At the DFT (LDA) level, CsGeFBr2 (space group P2_1/m) (remark: doubtful) shows a hole mass (harmonic mean over directions) of 0.925 m_e.
According to BEEF-vdW, LaAg (space group Pm-3m) (on the lattice of LaIn) (remark: without LO-TO splitting) has a highest zone-center phonon of 80 cm-1.
According to SOGGA, TaW3Mo2 (space group Cmm2) has a density of states within about 0.2 eV of the Fermi level of 0.434 states/eV per atom.
According to DFT-HSE06, Ti3Pb (space group P63/mmc) has a density of states within about 0.2 eV of the Fermi level of 0.821 states/eV per atom.